amorphous SiOCN with 11 at.% H (Si₄₀O₄₀N₁₈C₁₀H₁₄ model), one NO molecule, at one cell's lowest site, centred 3.13 Å from the nearest atom of the undisturbed glass, closest contact N to H 2.80 Å, at rest by r2SCAN+rVV10 (remark: the glass is a bond-switching model; the search can miss sites where the gas takes an electron or reacts) => Bader charge of the molecule -0.01 e, share of the free molecule's spin that stays on it 0.97, bond length in the molecule 1.164 Å, largest displacement of an atom of the glass 0.02 Å, strain energy of the glass 0.00 eV
organosilicate glass (SiCOH) with one methyl group to each Si (modelled as Si22C22O33H66), one CO2 molecule, at one cell's bottleneck, centred 2.23 Å from the nearest atom of the undisturbed glass, closest contact O to H 2.40 Å, at the transition state by r2SCAN+rVV10 (remark: the glass is a bond-switching model; one of the path's saddles is unconfirmed, so the barrier may be too low) => Bader charge of the molecule -0.02 e, longest bond length in the molecule 1.169 Å, largest displacement of an atom of the glass 1.20 Å, strain energy of the glass 0.11 eV
Si₃₂C₁₆O₄₈H₃₂ model of organosilicate glass (SiCOH) in which one bridge in four is CH₂, one HF molecule, at one cell's lowest site, centred 2.38 Å from the nearest atom of the undisturbed glass, closest contact H to O 1.61 Å, at rest by r2SCAN+rVV10 (remark: the glass is a bond-switching model) => Bader charge of the molecule -0.06 e, bond length in the molecule 0.963 Å, largest displacement of an atom of the glass 0.07 Å, strain energy of the glass 0.07 eV
hydrogenated amorphous silicon carbide (a-SiC:H, 42 at.% H, Si₄₀C₄₄H₆₀ cell), one CO2 molecule, at one cell's lowest site, centred 2.49 Å from the nearest atom of the undisturbed glass, closest contact O to H 2.32 Å, at rest by r2SCAN+rVV10 (remark: the glass is a bond-switching model; for the intact gas, which may also react with the glass) => Bader charge of the molecule -0.05 e, longest bond length in the molecule 1.169 Å, largest displacement of an atom of the glass 0.41 Å, strain energy of the glass 0.04 eV
porous organosilicate glass (SiCOH) with two methyl groups to three Si (modelled as Si27C18O45H54), one H2 molecule, at one cell's lowest site, centred 2.8 Å from the nearest atom of the undisturbed glass, closest contact H to H 2.78 Å, at rest by r2SCAN+rVV10 (remark: the glass is a bond-switching model) => Bader charge of the molecule 0.00 e, bond length in the molecule 0.745 Å, largest displacement of an atom of the glass 0.10 Å, strain energy of the glass 0.00 eV
non-crystalline silicon oxycarbide containing 9 atom % C but no H (simulation cell Si₄₂C₁₀O₆₄), one H2 molecule, at one cell's lowest site, centred 3.05 Å from the nearest atom of the undisturbed glass, closest contact H to O 2.75 Å, at rest by r2SCAN+rVV10 (remark: the glass is a bond-switching model) => Bader charge of the molecule 0.00 e, bond length in the molecule 0.747 Å, largest displacement of an atom of the glass 0.06 Å, strain energy of the glass 0.00 eV
a-SiOₓ (x = 1.75, Si₄₀O₇₀ model), one H2 molecule, at one cell's bottleneck, in a ring of 8 Si and 7 O atoms, centred 2.19 Å from the nearest atom of the undisturbed glass, closest contact H to O 2.22 Å, at the transition state by r2SCAN+rVV10 (remark: the glass is a bond-switching model) => Bader charge of the molecule 0.00 e, bond length in the molecule 0.737 Å, largest displacement of an atom of the glass 0.23 Å, strain energy of the glass 0.12 eV
hydrogenated a-C containing 36 atom % H (C₉₆H₅₄ supercell), one CO2 molecule, at one cell's bottleneck, centred 1.74 Å from the nearest atom of the undisturbed glass, closest contact C to H 1.78 Å, at the transition state by r2SCAN+rVV10 (remark: the glass is a bond-switching model; for the intact gas, which may also react with the glass) => Bader charge of the molecule -0.08 e, longest bond length in the molecule 1.174 Å, largest displacement of an atom of the glass 0.89 Å, strain energy of the glass 0.80 eV
P-doped silica glass (PSG, atomic P/Si = 1/8, Si₃₂P₄O₇₄ supercell), one H2O molecule, at one cell's lowest site, centred 2.16 Å from the nearest atom of the undisturbed glass, closest contact H to O 1.70 Å, at rest by r2SCAN+rVV10 (remark: the glass is a bond-switching model) => Bader charge of the molecule 0.00 e, longest bond length in the molecule 0.995 Å, largest displacement of an atom of the glass 0.36 Å, strain energy of the glass 0.93 eV
amorphous Si₂₈B₆P₄O₇₅ (BPSG, 3 B : 2 P : 14 Si), one HCl molecule, at one cell's bottleneck, centred 1.49 Å from the nearest atom of the undisturbed glass, closest contact H to O 1.97 Å, at the transition state by r2SCAN+rVV10 (remark: the glass is a bond-switching model; for the intact gas, which may also react with the glass; the gas reacts beyond the saddle) => Bader charge of the molecule 0.02 e, bond length in the molecule 1.298 Å, largest displacement of an atom of the glass 1.30 Å, strain energy of the glass 1.47 eV
amorphous SiBCN with 8 at.% H (Si₂₈B₂₄N₅₄C₈H₁₀ model), one CH4 molecule, at one cell's bottleneck, in a ring of 4 Si, 3 B and 7 N atoms, centred 1.54 Å from the nearest atom of the undisturbed glass, closest contact H to B 1.56 Å, at the transition state by r2SCAN+rVV10 (remark: the glass is a bond-switching model; for the intact gas, which may also react with the glass) => Bader charge of the molecule -0.04 e, longest bond length in the molecule 1.105 Å, largest displacement of an atom of the glass 0.98 Å, strain energy of the glass 1.72 eV
compacted SiO₂ glass, one CO molecule, at one cell's lowest site, centred 2.42 Å from the nearest atom of the undisturbed glass, closest contact C to O 2.60 Å, at rest by r2SCAN+rVV10 (remark: the glass is a bond-switching model) => Bader charge of the molecule -0.02 e, bond length in the molecule 1.134 Å, largest displacement of an atom of the glass 0.26 Å, strain energy of the glass 0.13 eV
hydrogenated a-SiCN containing 21 atom % H (Si₄₆N₃₂C₂₆H₂₈ supercell), one NH3 molecule, at one cell's lowest site, centred 1.57 Å from the nearest atom of the undisturbed glass, closest contact H to H 1.62 Å, at rest by r2SCAN+rVV10 (remark: the glass is a bond-switching model; bonds of the glass change; for the intact gas, which may also react with the glass) => Bader charge of the molecule -0.14 e, longest bond length in the molecule 1.082 Å, largest displacement of an atom of the glass 0.91 Å, strain energy of the glass 1.30 eV
hydrogenated silicon nitride glass (SiN:H, H atomic fraction 20%) represented by Si₄₄N₆₂H₂₆, one H2 molecule, at one cell's lowest site, centred 2.26 Å from the nearest atom of the undisturbed glass, closest contact H to H 2.25 Å, at rest by r2SCAN+rVV10 (remark: the glass is a bond-switching model) => Bader charge of the molecule 0.00 e, bond length in the molecule 0.749 Å, largest displacement of an atom of the glass 0.03 Å, strain energy of the glass 0.00 eV
Si₃₀C₁₀O₅₅H₃₀ model of organosilicate glass (SiCOH) with a methyl-to-silicon ratio of 1:3, one H2O molecule, at one cell's bottleneck, in a ring of 10 Si and 10 O atoms, centred 2.58 Å from the nearest atom of the undisturbed glass, closest contact H to O 1.86 Å, at the transition state by r2SCAN+rVV10 (remark: the glass is a bond-switching model) => Bader charge of the molecule -0.03 e, longest bond length in the molecule 0.965 Å, largest displacement of an atom of the glass 0.37 Å, strain energy of the glass 0.12 eV
silicon (amorphous, hydrogenated, 10 at.% H, cell formula H₁₂Si₁₀₈), one H2 molecule, at one cell's lowest site, centred 2.89 Å from the nearest atom of the undisturbed glass, closest contact H to Si 2.66 Å, at rest by r2SCAN+rVV10 (remark: a learned potential made the glass) => Bader charge of the molecule -0.05 e, bond length in the molecule 0.753 Å, largest displacement of an atom of the glass 0.08 Å, strain energy of the glass 0.01 eV